DFT results

LDA on r²SCAN+rVV10 geometries gives a free-standing (101) film of 5 cation layers cut from tetragonal (P42/nmc) Hf0.5Zr0.5O2 (indexed on a 3.6 × 3.6 × 5.2 Å cell, Hf and Zr in alternate planes, with 4 H2O taken up on each face per 45 Å² cell) (remark: not checked against measurements; it may have no barrier to the lower form; only metastable) an energy measured from the monoclinic (P21/c) bulk and a reservoir of free H2O at 0 K of -101.1 meV per cation. PBEsol on r²SCAN+rVV10 geometries predicts that a freestanding HfO2 membrane with (110) faces and 8 cation layers, derived from the polar oIII polymorph (Pca2_1) (polar c axis, coverage of 3 H2O per 36 Å² on each face) (remark: not checked against measurements) has an energy measured from the monoclinic (P21/c) bulk and a reservoir of free H2O at 0 K of -61.0 meV per cation and a parent bulk phase energy with the monoclinic (P21/c) bulk set to zero of 60.0 meV per cation. PBEsol on r²SCAN+rVV10 geometries gives an antipolar Pbca ZrO2 (211) slab in vacuum (5 cation layers) (8 adsorbed H2O per face per 91 Å² surface unit cell, indices based on a 10.1 × 5.3 × 5.1 Å unit cell) (remark: not checked against measurements) an energy measured from the monoclinic (P21/c) bulk and a reservoir of free H2O at 0 K of -63.0 meV per cation and a parent bulk phase energy with the monoclinic (P21/c) bulk set to zero of 41.0 meV per cation.